Calculated properties

Crystal  System  Theory  Remark  Result
low-density amorphous structure of InGaZnO4 at 5.53 grams per cubic centimetre  Zn atom (bonded to 4 O; 3.96 Å from the defect) at an O vacancy (charge +2; the missing O was bonded to 3 Ga and 1 Zn; nearest metals Ga at 2.1 Å, Zn at 2.3 Å, Ga at 2.4 Å, Ga at 2.4 Å and Ga at 3.1 Å)  r²SCAN  such values missed their lab check; a learned potential made the glass  zinc-67 quadrupolar coupling C_Q -26.8 MHz; electric-field-gradient (EFG) asymmetry η 0.88
amorphous oxide of In and Zn in the atomic ratio 1:3  Zn atom (bonded to 4 O at 1.94 to 2.02 Å), quenched structure 1, no defects  r²SCAN with semicore states  such values missed their lab check; a learned potential made the glass  zinc-67 quadrupolar coupling C_Q 16.4 MHz
amorphous In-Ga-Zn-O (In:Ga:Zn = 1:1:2)  Zn atom (bonded to 4 O; to 5 O without the defect; 3.86 Å from the defect) at an O vacancy holding two H (charge +2; as one H on metal and a hydroxyl; the missing O was bonded to 2 In and 2 Zn; nearest metals In at 2.0 Å, Zn at 2.5 Å, In at 2.8 Å, Zn at 3.1 Å and Zn at 3.5 Å)  HSE06 on r²SCAN geometries  such values missed their lab check; a learned potential made the glass; the sign means little, as η is near 1  zinc-67 quadrupolar coupling C_Q 14.8 MHz